Computed values

ZnCd2SSe2 (space group I-4m2, No. 119), neutral point defect S_i, 30-atom cell, from the pure elements | GGA-PBE | defect formation energy 1.4 eV